tetragonal PtSe (P42/mmc, No. 131) | AFQMC on cohesion (against r2SCAN) | change in cohesive energy on going from DFT to auxiliary-field QMC 0.17 eV atom⁻¹
monoclinic AlNb3O9 (C2/c, No. 15) | r²SCAN | static relative permittivity 9.0 [experiment: AlNb3O9 (phase not stated): static permittivity 170 (ceramic, 298 K, approximate)]
TbFe2Al (P-3m1), (10-10) surface | r²SCAN | specific surface energy 1.42 J m-2
orthorhombic Ta2SbO6F (Imma, No. 74), start: r²SCAN | GW (G₀W₀@r2SCAN) | theoretical Eg 3.58 eV